{"formula": "m-HfO2", "case": "Sr substituting for Hf complexed with the Cu interstitial (Sr_Hf–Cu_i), charge +2, spin 1/2, about C1 symmetry, nucleus: O with 2 Hf at 2.04 to 2.08 Å, 1 O at 2.09 Å and 1 Sr at 2.37 Å, with the most spin", "xc": "DD-PBE0 on HSE06 geometries", "a_iso(¹⁷O) [MHz]": -48.7, "¹⁷O dipolar hyperfine coupling T (A∥ = a_iso + 2T) [MHz]": -92.4, "e²qQ/h for ¹⁷O [MHz]": -9.41, "spin density integrated over the atom's Voronoi cell [electrons]": 0.564}